Calculated properties

compound; system; theory; remark; result
Mo on S's site beside a vacancy of S in the same plane in free-standing monolayer 2H-MoS2; -; rev-vdW-DF2; such values missed their lab check; "transition level ε(+1/0) measured from the VBM 0.37 eV; transition level ε(+1/0) measured down from the CBM 1.35 eV; (+1/0) charge transition level relative to the vacuum level -5.79 eV; transition level ε(0/−1) measured from the VBM 1.29 eV; transition level ε(0/−1) measured down from the CBM 0.44 eV; (0/-1) charge transition level relative to the vacuum level -4.87 eV"
romarchite (tin(II) oxide); Al_Sn defect; HSE06 + a hydrogenic model with r2SCAN's band mass; "an unsure finite-size correction; this method missed its lab check"; "transition level ε(+1/0) measured from the VBM 0.33 eV; transition level ε(+1/0) measured down from the CBM 0.01 eV"
isolated indium adatom on an unsupported 2H-MoTe2 monolayer; -; HSE06; "the defect holds the carrier little better than the perfect sheet does; a charge is only barely stable; such values missed their lab check"; "transition level ε(0/−1) measured from the VBM 1.50 eV; transition level ε(0/−1) measured down from the CBM 0.07 eV; (0/-1) charge transition level relative to the vacuum level -3.71 eV"
bixbyite indium sesquioxide; Va_O–H_i center, μ_tot(q = +2) = 1 μB, μ_tot(q = +1) = 0 μB, q = +2 in a metastable atomic configuration; r2SCAN; "one charge is never the lowest (negative U); the pair isn't bound at some charges; this method missed its lab check"; "transition level ε(+2/+1) measured from the VBM 0.79 eV; transition level ε(+2/+1) measured down from the CBM 0.87 eV"